crystal, space group, method, energy above hull [meV/atom], cohesive energy [eV/atom], density [g/cm³], formation energy with spin-orbit coupling [eV/atom], cohesive energy with spin-orbit coupling [eV/atom]
triclinic Hf15O32Si, "P1, No. 1", r²SCAN, 51, 7.69, 9.74, -3.702, 7.57